PBEsol run on cubic Laves phase lanthanum dialuminide finished: crystallographic density Dx = 4.895 g cm⁻³, mean nearest-neighbour distance = 3.013 angstrom, cell length a = 8.059 angstrom, average distance from the La site to its 16 nearest neighbors = 3.378 angstrom [expt.: density = 4.74 g/cm³ (X-ray density), a = 8.153 Å (Cu2Mg type)]
PBEsol run on NiRuCo [P3m1, #156] finished: crystallographic density Dx = 10.46 g cm⁻³, mean nearest-neighbour distance = 2.484 angstrom, cell length a = 2.559 angstrom, cell parameter along the c axis = 6.118 angstrom, average distance from the Ru site to its 12 nearest neighbors = 2.552 angstrom
PBE run on SnK4S4 [P-43m, #215], -0.75% biaxial strain in the (001) plane finished: crystallographic density Dx = 2.375 g cm⁻³, mean nearest-neighbour distance = 2.790 angstrom, shortest Sn nearest-neighbour distance = 2.431 angstrom, d_max from Sn to its first coordination shell = 2.431 angstrom, relative change in the (001) interplanar spacing = 0.525 %
PBEsol run on MnKH3 [Pm-3m, #221], spins alternating (111) planes finished: crystallographic density Dx = 2.767 g cm⁻³, mean nearest-neighbour distance = 2.099 angstrom
PBE run on Sc4O3Se3 [P2/m, #10] finished: crystallographic density Dx = 4.010 g cm⁻³, mean nearest-neighbour distance = 2.271 angstrom, cell length a = 7.122 angstrom, lattice constant b = 3.390 angstrom, cell parameter along the c axis = 8.327 angstrom, β angle of the conventional unit cell = 106.8 deg
PBEsol run on Ru5PdGeSi5 [P4mm, #99] finished: crystallographic density Dx = 8.539 g cm⁻³, mean nearest-neighbour distance = 2.419 angstrom, cell length a = 3.132 angstrom, cell parameter along the c axis = 16.35 angstrom, average distance from the Ru site to its 10 nearest neighbors = 2.705 angstrom
PBE+D3(BJ) run on MoSnSe4 [P-6m2, #187] finished: crystallographic density Dx = 6.623 g cm⁻³, mean nearest-neighbour distance = 2.643 angstrom, cell length a = 3.511 angstrom, cell parameter along the c axis = 12.46 angstrom, average distance from the Sn site to its 6 nearest neighbors = 2.703 angstrom
PBE+D3(BJ) run on SnWS4 [P-6m2] finished: crystallographic density Dx = 6.108 g cm⁻³, mean nearest-neighbour distance = 2.500 angstrom, cell length a = 3.361 angstrom, cell parameter along the c axis = 11.97 angstrom, average distance from the W site to its 6 nearest neighbors = 2.457 angstrom
PBEsol run on Ga2NP [R-3m] finished: crystallographic density Dx = 5.967 g cm⁻³, mean nearest-neighbour distance = 2.281 angstrom, cell length a = 3.219 angstrom, cell parameter along the c axis = 17.16 angstrom, average distance from the Ga site to its 6 nearest neighbors = 2.352 angstrom
PBE run on Ga2Al4PNAs4 [C222, #21] finished: crystallographic density Dx = 4.032 g cm⁻³, mean nearest-neighbour distance = 2.260 angstrom, cell length a = 5.483 angstrom, lattice constant b = 16.21 angstrom, cell parameter along the c axis = 5.486 angstrom, mean first-shell distance at the Al site = 2.011 angstrom
PBEsol run on Co6TiGe6 [P6/mmm, #191] finished: crystallographic density Dx = 8.532 g cm⁻³, mean nearest-neighbour distance = 2.420 angstrom, cell length a = 4.963 angstrom, cell parameter along the c axis = 7.639 angstrom, average distance from the Ti site to its 20 nearest neighbors = 2.990 angstrom
PBEsol run on CsF (cesium fluoride) [F-43m, #216] finished: crystallographic density Dx = 3.664 g cm⁻³, mean nearest-neighbour distance = 2.817 angstrom, cell length a = 6.506 angstrom, shortest interatomic distance involving Cs = 2.817 angstrom [expt.: CsF (Fm-3m): density = 4.65 g/cm³]